Computed values

Formula & System & Theory & Remark & Result \\
\hline
a-HfO₂ (6.7 OH/nm²) & H2O adsorbed on a full inhibitor layer of CF3COOH (bound by CF3COOH + OH* → C2O2F3* + H2O; 4.2 per nm²), 1.19 nm² cell, gas at 10 Pa & transition-state theory on rev-vdW-DF2//r2SCAN+rVV10 & r2SCAN+rVV10 missed its lab check on layers' densities and losses; one patch of a glass that a learned potential made & log10 of the equilibrium fractional coverage by the intact molecule at 250 °C, ignoring reactions -2.3 \\
bare Ru(0001) & bis(ethylcyclopentadienyl)ruthenium adsorbed on a full inhibitor layer of phenol (bound by phenol → C6H5O* + ½ H2; 2.5 per nm²), 1.57 nm² cell, gas at 10 Pa & transition-state theory on optB88-vdW//r2SCAN+rVV10 & not checked against measurements; with estimated vibrations & log10 of the equilibrium fractional coverage by the intact molecule at 250 °C, ignoring reactions -4.5 \\
clean W(110) & WCl5 adsorbed on a full inhibitor layer of aniline (bound by aniline → C6H6N* + ½ H2; 2.7 per nm²), less one molecule per cell,, 1.48 nm² cell, gas at 10 Pa & transition-state theory on rev-vdW-DF2//r2SCAN+rVV10 & not checked against measurements; with estimated vibrations & log10 of the equilibrium fractional coverage by the intact molecule at 400 °C, ignoring reactions 0.0 \\
amorphous SiO2 with 4.1 OH per nm² & (cyclopentadienyl)tris(dimethylamido)hafnium adsorbed on a full inhibitor layer of (dimethylamino)dimethyl(octyl)silane (bound by SiMe2(nOct)(NMe2) + H* → SiC10H23* + C2H7N; 2.8 per nm²), 1.45 nm² cell, gas at 10 Pa & transition-state theory on HSE06-D3(BJ)//r2SCAN+rVV10 & not checked against measurements; one patch of a glass that a learned potential made; the slab has a lower form; with estimated vibrations & log10 of the equilibrium fractional coverage by the intact molecule at 250 °C, ignoring reactions -5.7 \\
clean TiN(100) & H2 adsorbed on a full inhibitor layer of benzenethiol (bound by PhSH → C6H5S* + ½ H2; 2.8 per nm²), 1.78 nm² cell, gas at 10 Pa & transition-state theory on rev-vdW-DF2//r2SCAN+rVV10 & r2SCAN+rVV10 missed its lab check on layers' densities and losses & log10 of the equilibrium fractional coverage by the intact molecule at 250 °C, ignoring reactions -9.4 \\
clean Mo(110) & MoO2Cl2 adsorbed on a full inhibitor layer of CF3C2H4SH (bound by CF3C2H4SH → C3H4SF3* + ½ H2; 5.9 per nm²), less one molecule per cell,, 1.54 nm² cell, gas at 10 Pa & transition-state theory on rev-vdW-DF2//r2SCAN+rVV10 & not checked against measurements; it binds more strongly between the inhibitors; the reference layer relaxed to a lower form; with estimated vibrations & log10 of the equilibrium fractional coverage by the intact molecule at 400 °C, ignoring reactions -11.0 \\
clean Cu(111) & tricarbonyl(trimethylenemethane)ruthenium adsorbed on a full inhibitor layer of p-toluidine (bound by toluidine → C7H8N* + ½ H2; 4.0 per nm²), less one molecule per cell,, 1.48 nm² cell, gas at 10 Pa & transition-state theory on optB88-vdW//r2SCAN+rVV10 & not checked against measurements; with estimated vibrations & log10 of the equilibrium fractional coverage by the intact molecule at 250 °C, ignoring reactions -6.9 \\